We ran PBEsol+D3(BJ) on an atomically thin sheet of tetragonal copper iodide (#129) (2L) and found that its electron affinity is 2.90 eV. As measured, CuI (F-43m) has an electron affinity of 3 eV.